Calculated properties

DD-PBE0 on HSE06 geometries predicts that the fluorine–phosphorus complex (FO–PSi) in low quartz (silicon dioxide) (charge -1, spin 1/2, about C1 symmetry, nucleus: O with 1 Si at 1.60 Å and 1 P at 1.74 Å, 1.74 Å from the atom with the most spin) (remark: this charge is never the stable one) has an a_iso(¹⁷O) of -141 MHz, an axial component of the ¹⁷O hyperfine tensor, (A∥ − A_iso)/2 of -18.7 MHz, a ¹⁷O quadrupolar coupling constant CQ of -6.23 MHz and a spin-up minus spin-down electron count in the atom's Voronoi cell of 0.122 electrons.

optB88-vdW//rev-vdW-DF2 gives the elementary step CH3CH2CH3* + * → CH3CHCH3* + H* on Al3Ti(110) with Al termination (remark: not checked against measurements) a reaction energy for separately adsorbed reactants and products of 0.54 eV.

r2SCAN with semicore states predicts that a Zn atom (bonded to 4 O at 1.90 to 2.11 Å) in non-crystalline In-Zn oxide of metal composition In:Zn = 1:3 (no defects, quench #3) (remark: such values missed their lab check; a learned potential made the glass) has a ⁶⁷Zn quadrupolar coupling constant C_Q of 22.4 MHz.

HISS gives interstitial H in non-crystalline In-Zn oxide of metal ratio In:Zn = 1:1 (162-atom supercell, sample 3, EF at the CBM, referenced to ½H2) (remark: a learned potential made the glass; not checked against measurements; includes a lasting rearrangement of the glass) a formation energy E_f at the most favorable site for OH with two neighboring trapped electrons at charge -1 of 0.48 eV.

LAK on r2SCAN geometries gives an In atom (bonded to 4 O; to 5 O without the defect; 2.74 Å from the defect) at an O vacancy (charge 0; the missing O was bonded to 2 In, 1 Ga and 1 Zn; nearest metals Ga at 1.4 Å, In at 2.0 Å, Zn at 2.5 Å, In at 2.7 Å and Zn at 3.2 Å) in amorphous-phase InGaZnO4 (remark: such values missed their lab check, which had only other elements; a learned potential made the glass) a C_Q (e²qQ/h) of ¹¹⁵In of -126 MHz.

r2SCAN+rVV10 predicts that O2 on clean Pd(111) (coverage 0.95 × 10¹⁴ cm⁻², molecular state) has a d_min(O_ads-Pd_surf) of 1.99 Å and a largest O-O bond length change upon adsorption of 0.153 Å.

r2SCAN+rVV10 gives initially bare Ir(100), after adsorbing 20.4 H per nm² (1.18 nm² cell) (remark: from a provisional projection) an initial-state average ICOHP of the back bonds to Ir left unbroken, for surface Ir that gains 3 added H neighbors of -1.62 eV and a final-state average ICOHP of the unbroken back bonds to Ir of surface Ir atoms having 3 added H neighbors of -1.35 eV.

ωB97M-V//ωB97X-D3(BJ) gives the gas-phase reaction HfCl4 + Si(OH)(NH2)3 → Hf(OSi(NH2)3)Cl3 + HCl (second reactant: a molecular model of a silanol on nitride; surface modeled: silicon nitride) (remark: another of the model's groups binds in the highest saddle, which may lie too low) a quantum tunnelling correction factor at 100 °C from the Eckart model for the highest transition state of 1, a quantum tunnelling correction factor at 200 °C from the Eckart model for the highest transition state of 1, a quantum tunnelling correction factor at 300 °C from the Eckart model for the highest transition state of 1 and a quantum tunnelling correction factor at 400 °C from the Eckart model for the highest transition state of 1.

r2SCAN + T-matrix and Boltzmann transport gives Pb on C's site in 3C-SiC (space group F-43m) (neutral, 1e20 defects/cm³) (remark: this method missed its lab check) an average phonon-defect relaxation rate 1/τ at 2 THz, mass mismatch only of 5.5 ns⁻¹, an average phonon-defect relaxation rate 1/τ at 3 THz, mass mismatch only of 87 ns⁻¹, an average phonon-defect relaxation rate 1/τ at 4 THz, mass mismatch only of 940 ns⁻¹, an average phonon-defect relaxation rate 1/τ at 6 THz, mass mismatch only of 120 ns⁻¹, an average phonon-defect relaxation rate 1/τ at 8 THz, mass mismatch only of 64 ns⁻¹ and an average phonon-defect relaxation rate 1/τ at 12 THz, mass mismatch only of 79 ns⁻¹.

r2SCAN+rVV10 predicts that La-doped wurtzite AlN with La on 8.33% of cation sites, filling adjacent (0001) planes one after another (Al44La4N48 periodic cell, no epitaxial constraint, relaxed lattice) has a mean net Bader charge of Al of 2.49 e, a mean net Bader charge of La of 1.74 e and a mean net Bader charge of N of -2.43 e.

r2SCAN+rVV10 gives a cluster of 5 Mo atoms on the bare (010) surface of α-MoO3 (lowest-lying isomer found, unreacted with the support) (remark: this method missed its lab check; an atom lies within the surface; a larger cell may hold a lower, longer shape) a binding energy per atom relative to isolated adatoms (positive = bound) of 0.11 eV, an E/atom above the bulk metal of 1.05 eV, an average binding energy per atom of the supported cluster, free-atom reference (positive = bound) of 4.93 eV and an energy cost of dividing into two surface-bound clusters with 3 and 2 atoms of -0.98 eV.

r2SCAN+rVV10 predicts that single Mo atom on freestanding pristine monolayer 1T-SnS2 (remark: not checked against measurements; a trap on the path costs more to leave; assumes that the spin changes freely) has a permeation barrier across the sheet, referenced to the landing site of 1.50 eV.

optB86b-vdW on r2SCAN geometries predicts that a molybdenum-on-tantalum substitution (MoTa) in tantalum disilicide (TaSi2) (space group #180) (remark: not checked against measurements) has a Mo impurity formation energy, referenced to bulk Mo and bulk Ta of 0.20 eV.

PBEsol ΔSCF on r2SCAN+rVV10 geometries predicts that a C atom (in C9H17HfN2; bonded to H, 2 C and Hf; one of 5 alike) of the adsorbed product of the step HfCp(NMe2)3 → Hf(C5H5)(NMe2)2* + NMe2* on clean (-111) face of HfO2 in the monoclinic phase (areal coverage of 0.76 per square nanometer) (remark: not checked against measurements; the product may have lower forms) has a shift in carbon 1s binding energy from that of carbon bonded to H, 2 C and Hf in gaseous cyclopentadienyltris(dimethylamido)hafnium of 0.07 eV.

a mean-field microkinetic model on optB88-vdW//rev-vdW-DF2 (worse than guessing on published processes) predicts that thermal ALD of TiSi2 on Si-terminated C54-TiSi2(111) from Ti(CH3)2Cp2, then SiH2Cl2 (doses: 10 Pa for 2 s then 100 Pa for 10 s, with 5 s purges) (remark: this model missed its lab check; the model has no sink for the precursor's carbon, so any that stays limits growth; saturation is unsure, as dense layers rebuild the surface; no growth of TiSi2, with solid SiC favoured; that may be false, as this functional puts deposition too far uphill) has a net growth per cycle (GPC) of Si at 100 °C of 0.00 atoms/nm², a net growth per cycle (GPC) of Ti at 100 °C of 0.00 atoms/nm², a net growth per cycle (GPC) of Si at 200 °C of 0.00 atoms/nm², a net growth per cycle (GPC) of Ti at 200 °C of 0.00 atoms/nm², a net growth per cycle (GPC) of Si at 300 °C of 0.00 atoms/nm² and a net growth per cycle (GPC) of Ti at 300 °C of 0.00 atoms/nm².

PBEsol ΔSCF on r2SCAN+rVV10 geometries predicts that an S atom (in C2H5S; bonded to C, and to 3 Rh of the surface) of reacted EtSH (split into C2H5S (on Rh) and H (on Rh)) on bare Rh(111) (coverage 1.01 per nm²) (remark: not checked against measurements; other products may be lower) has a core-level S 2p3/2 binding-energy shift (relative to S bonded to H and C in gaseous EtSH, after adding the adsorbate-free surface's work function) of -0.94 eV.